| Crystal | Space group | Theory | Result |
|---|---|---|---|
| P2-NaCoO2 | P63/mmc | r2SCAN+U | unsigned quadrupole coupling constant (QCC) of Co 6.80 MHz; highest nuclear quadrupole resonance frequency of cobalt 1.46 MHz; EFG tensor eigenvalue Vzz for O -3.13 ×10²¹ V/m²; EFG asymmetry parameter η at the O site 0.00; unsigned quadrupole coupling constant (QCC) of O 1.94 MHz; highest nuclear quadrupole resonance frequency of oxygen 0.581 MHz |
| SrSmCuS3 | Pnma | DFT-r2SCAN | unsigned quadrupole coupling constant (QCC) of Cu 5.33 MHz; highest nuclear quadrupole resonance frequency of copper 2.75 MHz |